Calculated properties

* gaseous Ga(tBu)2, name: bis(tert-butyl)gallium: binary-encounter-Bethe (BEB) theory on G0W0 levels//ωB97X-D3(BJ) (remark: not checked against measurements) electron-impact total ionization cross section (TICS) at 50 eV 26.7 Å², electron-impact total ionization cross section (TICS) at 70 eV 27.9 Å², electron-impact total ionization cross section (TICS) at 100 eV 26.9 Å², electron-impact total ionization cross section (TICS) at 200 eV 21.2 Å², electron-impact total ionization cross section (TICS) at 500 eV 12.5 Å², electron-impact total ionization cross section (TICS) at 1000 eV 7.65 Å²
* gaseous GeH2(NH2), name: amidodihydridogermanium: binary-encounter-Bethe (BEB) theory on G0W0 levels//ωB97X-D3(BJ) (remark: not checked against measurements) electron-impact total ionization cross section (TICS) at 50 eV 7.39 Å², electron-impact total ionization cross section (TICS) at 70 eV 7.51 Å², electron-impact total ionization cross section (TICS) at 100 eV 7.07 Å², electron-impact total ionization cross section (TICS) at 200 eV 5.35 Å², electron-impact total ionization cross section (TICS) at 500 eV 3.03 Å², electron-impact total ionization cross section (TICS) at 1000 eV 1.81 Å²
* gaseous LaCp2(SiH3), name: bis(cyclopentadienyl)(silyl)lanthanum: binary-encounter-Bethe (BEB) theory on G0W0 levels//ωB97X-D3(BJ) (remark: not checked against measurements) electron-impact total ionization cross section (TICS) at 50 eV 35.2 Å², electron-impact total ionization cross section (TICS) at 70 eV 36.1 Å², electron-impact total ionization cross section (TICS) at 100 eV 34.2 Å², electron-impact total ionization cross section (TICS) at 200 eV 26.2 Å², electron-impact total ionization cross section (TICS) at 500 eV 15.0 Å², electron-impact total ionization cross section (TICS) at 1000 eV 8.97 Å²
* gaseous Cr(CO)5(PH3), name: pentacarbonyl(phosphine)chromium: binary-encounter-Bethe (BEB) theory on Hartree-Fock orbitals with an ωB97M-V threshold (remark: not checked against measurements; its ionization threshold is unsure) electron-impact total ionization cross section (TICS) at 50 eV 17.9 Å², electron-impact total ionization cross section (TICS) at 70 eV 20.0 Å², electron-impact total ionization cross section (TICS) at 100 eV 20.5 Å², electron-impact total ionization cross section (TICS) at 200 eV 17.5 Å², electron-impact total ionization cross section (TICS) at 500 eV 11.0 Å², electron-impact total ionization cross section (TICS) at 1000 eV 6.82 Å²
* gaseous Cr(CO)5(NH3), name: amminepentacarbonylchromium: binary-encounter-Bethe (BEB) theory on Hartree-Fock orbitals with an ωB97M-V threshold (remark: not checked against measurements; its ionization threshold is unsure) electron-impact total ionization cross section (TICS) at 50 eV 17.0 Å², electron-impact total ionization cross section (TICS) at 70 eV 19.2 Å², electron-impact total ionization cross section (TICS) at 100 eV 19.8 Å², electron-impact total ionization cross section (TICS) at 200 eV 17.2 Å², electron-impact total ionization cross section (TICS) at 500 eV 10.9 Å², electron-impact total ionization cross section (TICS) at 1000 eV 6.80 Å²
* gaseous AlEtCl, name: chloro(ethyl)aluminium: binary-encounter-Bethe (BEB) theory on G0W0 levels//ωB97X-D3(BJ) (remark: not checked against measurements) electron-impact total ionization cross section (TICS) at 50 eV 12.8 Å², electron-impact total ionization cross section (TICS) at 70 eV 13.0 Å², electron-impact total ionization cross section (TICS) at 100 eV 12.3 Å², electron-impact total ionization cross section (TICS) at 200 eV 9.31 Å², electron-impact total ionization cross section (TICS) at 500 eV 5.26 Å², electron-impact total ionization cross section (TICS) at 1000 eV 3.14 Å²
* gaseous SePh2, name: diphenylselenium: binary-encounter-Bethe (BEB) theory on G0W0 levels//ωB97X-D3(BJ) (remark: not checked against measurements) electron-impact total ionization cross section (TICS) at 50 eV 31.5 Å², electron-impact total ionization cross section (TICS) at 70 eV 32.7 Å², electron-impact total ionization cross section (TICS) at 100 eV 31.3 Å², electron-impact total ionization cross section (TICS) at 200 eV 24.3 Å², electron-impact total ionization cross section (TICS) at 500 eV 14.0 Å², electron-impact total ionization cross section (TICS) at 1000 eV 8.45 Å²
* gaseous Hf(iPr)(NMe2)3, name: tris(dimethylamido)(isopropyl)hafnium: binary-encounter-Bethe (BEB) theory on G0W0 levels//ωB97X-D3(BJ) (remark: not checked against measurements) electron-impact total ionization cross section (TICS) at 50 eV 39.4 Å², electron-impact total ionization cross section (TICS) at 70 eV 41.3 Å², electron-impact total ionization cross section (TICS) at 100 eV 39.9 Å², electron-impact total ionization cross section (TICS) at 200 eV 31.3 Å², electron-impact total ionization cross section (TICS) at 500 eV 18.2 Å², electron-impact total ionization cross section (TICS) at 1000 eV 11.0 Å²